Within r2SCAN with HSE06 band edges, a Sb antisite on the Ag site (Sb_Ag) in K2AgSb3O9 (space group No. 201) (remark: further charges may be stable) is found to have a unpaired electrons (charge +2) of 0.00 and a unpaired electrons (charge +1) of 1.
Within r2SCAN+rVV10 with HSE06 band edges, a Mg vacancy defect (Vac_Mg) in MgCdTe2 (space group No. 122) (remark: further charges may be stable) is found to have a unpaired electrons (charge +2) of 0.00, a unpaired electrons (charge 0) of 0.00, a unpaired electrons (charge -1) of 1 and a unpaired electrons (charge -2) of 0.00.
Within r2SCAN with HSE06 band edges, a Fe-on-Mg substitution (Fe_Mg) in Mg2ZnS3 (space group No. 9) (Wyck. 4a, frac. coords. 0 0.08 0) is found to have a unpaired electrons (charge +1) of 5, a unpaired electrons (charge 0) of 4 and a unpaired electrons (charge -1) of 3.
A U vacancy defect (Vac_U) in lead uranate (space group No. 57) was studied in r2SCAN with HSE06 band edges, where its unpaired electrons (charge -1) equals 1, its unpaired electrons (charge -2) equals 0.00, its unpaired electrons (charge -4) equals 0.00 and its unpaired electrons (charge -6) equals 0.00.
A S antisite on the Cd site (S_Cd) in Cd4Te3S (space group No. 31) (Wyck. 2a, frac. coords. 0 0.83 0.46) was studied in r2SCAN+rVV10 with HSE06 band edges (remark: further charges may be stable), where its unpaired electrons (charge +1) equals 1, its unpaired electrons (charge 0) equals 0.00 and its unpaired electrons (charge -2) equals 0.00.
Within r2SCAN with HSE06 band edges, a P antisite on the Ga site (P_Ga) in Ga3AlP4 (space group No. 121) (Wyck. 2a, frac. coords. 0 0 0) is found to have a unpaired electrons (charge +2) of 0.00, a unpaired electrons (charge +1) of 1, a unpaired electrons (charge 0) of 0.00 and a unpaired electrons (charge -1) of 1.
Within r2SCAN with HSE06 band edges, an As vacancy defect (Vac_As) in GaAl2As3 (space group No. 9) (Wyck. 4a, frac. coords. 0.37 0.42 0.12) (remark: further charges may be stable) is found to have a unpaired electrons (charge +3) of 0.00, a unpaired electrons (charge +1) of 0.00, a unpaired electrons (charge 0) of 1, a unpaired electrons (charge -1) of 0.00, a unpaired electrons (charge -2) of 1 and a unpaired electrons (charge -3) of 0.00.
A vanadium-on-In substitution in brownmillerite Sr2In2O5 (at (0.25, 0.56, 0.03) on the 4b Wyckoff position) was studied in r2SCAN with HSE06 band edges (remark: further charges may be stable), where its unpaired electrons (charge +2) equals 0.00 and its unpaired electrons (charge +1) equals 1.
A N-on-S substitution (N_S) in antifluorite sodium sulfide was studied in r2SCAN with HSE06 band edges, where its unpaired electrons (charge +2) equals 1, its unpaired electrons (charge +1) equals 2, its unpaired electrons (charge 0) equals 1 and its unpaired electrons (charge -1) equals 0.00.
Within r2SCAN with HSE06 band edges, interstitial O in Bi2TeO6 (space group P21/c) is found to have a unpaired electrons (charge +2) of 0.00, a unpaired electrons (charge +1) of 1, a unpaired electrons (charge 0) of 0.00 and a unpaired electrons (charge -2) of 0.00.
Within r2SCAN with HSE06 band edges, an O self-interstitial (O_i) in Sc2In4O9 (space group No. 165) is found to have a unpaired electrons (charge +2) of 2, a unpaired electrons (charge +1) of 1, a unpaired electrons (charge 0) of 0.00 and a unpaired electrons (charge -2) of 0.00.
A N-on-O substitution (N_O) in scheelite-type barium tungstate was studied in r2SCAN with HSE06 band edges (remark: further charges may be stable), where its unpaired electrons (charge +3) equals 0.00, its unpaired electrons (charge +2) equals 1, its unpaired electrons (charge 0) equals 1 and its unpaired electrons (charge -1) equals 0.00.
A F-on-O substitution (F_O) in β-sodium gallate (Wyck. 4a, frac. coords. 0.04 0.59 0.36) was studied in r2SCAN with HSE06 band edges, where its unpaired electrons (charge +1) equals 0.00, its unpaired electrons (charge 0) equals 1 and its unpaired electrons (charge -1) equals 0.00.
Within r2SCAN with HSE06 band edges, a N-on-O substitution (N_O) in silicon oxide phosphate (space group No. 148) (at (0.02, 0.82, 0.41), Wyckoff 18f) is found to have a unpaired electrons (charge +1) of 0.00, a unpaired electrons (charge 0) of 1 and a unpaired electrons (charge -1) of 0.00.
Within r2SCAN with HSE06 band edges, a La-on-Ca substitution (La_Ca) in KCa4(BO3)3 (space group No. 40) (Wyck. 4a, frac. coords. 0 0 0.47) (remark: further charges may be stable) is found to have a unpaired electrons (charge +1) of 0.00 and a unpaired electrons (charge 0) of 1.
Within r2SCAN with HSE06 band edges, a vanadium-on-Cu substitution in CuGePS (space group No. 160) (remark: further charges may be stable) is found to have a unpaired electrons (charge +2) of 2 and a unpaired electrons (charge +1) of 3.
Within r2SCAN with HSE06 band edges, a Li-on-Sr substitution (Li_Sr) in double perovskite Sr2YSbO6 is found to have a unpaired electrons (charge +1) of 0.00, a unpaired electrons (charge 0) of 1 and a unpaired electrons (charge -1) of 0.00.
Within r2SCAN with HSE06 band edges, O on Bi's site in Hf2RuPdBi2 (space group I-42d) is found to have a unpaired electrons (charge -1) of 0.00 and a unpaired electrons (charge -2) of 1.
An O vacancy defect (Vac_O) in sodium dipotassium citrate (space group No. 2) (Wyckoff position 2i (0.41, 0.09, 0.2)) was studied in r2SCAN+rVV10 with HSE06 band edges (remark: further charges may be stable), where its unpaired electrons (charge +2) equals 0.00, its unpaired electrons (charge +1) equals 1 and its unpaired electrons (charge 0) equals 0.00.
Cl on O's site in AgCu3O2 (space group R-3m) was studied in r2SCAN with HSE06 band edges (remark: further charges may be stable), where its unpaired electrons (charge +1) equals 0.00 and its unpaired electrons (charge 0) equals 1.
Within r2SCAN+rVV10 with HSE06 band edges, an Al-on-Ge substitution (Al_Ge) in β-germanium diselenide (4e site (0.33, 0.69, 0.23)) is found to have a unpaired electrons (charge +1) of 0.00, a unpaired electrons (charge 0) of 1 and a unpaired electrons (charge -1) of 0.00.
A La-on-Ba substitution (La_Ba) in Ba2Si5N8 (space group No. 31) (Wyck. 2a, frac. coords. 0 0.12 0) was studied in r2SCAN with HSE06 band edges (remark: further charges may be stable), where its unpaired electrons (charge +1) equals 0.00 and its unpaired electrons (charge 0) equals 1.
A Ti-on-Ta substitution (Ti_Ta) in monoclinic rubidium tantalate (Wyckoff position 4h (0, 0.19, 0.5)) was studied in r2SCAN with HSE06 band edges, where its unpaired electrons (charge +2) equals 1, its unpaired electrons (charge +1) equals 0.00, its unpaired electrons (charge 0) equals 1, its unpaired electrons (charge -1) equals 0.00 and its unpaired electrons (charge -2) equals 1.
A Fe-on-Cu substitution (Fe_Cu) in Cu2HgIn2S5 (space group No. 8) (Wyck. 2a, frac. coords. 0 0 0) was studied in r2SCAN with HSE06 band edges (remark: further charges may be stable), where its unpaired electrons (charge +2) equals 5 and its unpaired electrons (charge +1) equals 4.
Within r2SCAN with HSE06 band edges, a Pd antisite on the Zn site (Pd_Zn) in ZnPdF6 (space group No. 148) (remark: further charges may be stable) is found to have a unpaired electrons (charge +2) of 0.00, a unpaired electrons (charge +1) of 1 and a unpaired electrons (charge 0) of 2.
Interstitial N in Ca3BN3 (space group P4/mmm) was studied in r2SCAN with HSE06 band edges, where its unpaired electrons (charge 0) equals 1, its unpaired electrons (charge -1) equals 0.00, its unpaired electrons (charge -2) equals 1 and its unpaired electrons (charge -3) equals 0.00.
Within r2SCAN+rVV10 with HSE06 band edges, interstitial H in TeO2 (space group C2/c) is found to have a unpaired electrons (charge +1) of 0.00, a unpaired electrons (charge 0) of 1 and a unpaired electrons (charge -1) of 0.00.
Within r2SCAN with HSE06 band edges, Zr on Sc's site in wolframite-type ScNbO4 (space group P2/c) (remark: further charges may be stable) is found to have a unpaired electrons (charge +1) of 0.00 and a unpaired electrons (charge 0) of 1.
Within r2SCAN with HSE06 band edges, an O vacancy defect (Vac_O) in Li5TaO5 (space group No. 12) (Wyckoff position 4i (0.16, 0, 0.82)) is found to have a unpaired electrons (charge +2) of 0.00, a unpaired electrons (charge +1) of 1, a unpaired electrons (charge 0) of 0.00 and a unpaired electrons (charge -1) of 1.
Within r2SCAN with HSE06 band edges, a Li-on-Zn substitution (Li_Zn) in K3Zn2F7 (space group No. 139) (remark: further charges may be stable) is found to have a unpaired electrons (charge 0) of 1 and a unpaired electrons (charge -1) of 0.00.
Si on B's site in Mg8B5N10I (space group Imma) (site 8h at 0 0.04 0.65) was studied in r2SCAN with HSE06 band edges, where its unpaired electrons (charge +1) equals 0.00, its unpaired electrons (charge 0) equals 1 and its unpaired electrons (charge -1) equals 0.00.
A Mg-on-Al substitution (Mg_Al) in Sr6ScAl(BO3)6 (space group No. 148) was studied in r2SCAN with HSE06 band edges (remark: further charges may be stable), where its unpaired electrons (charge 0) equals 1 and its unpaired electrons (charge -1) equals 0.00.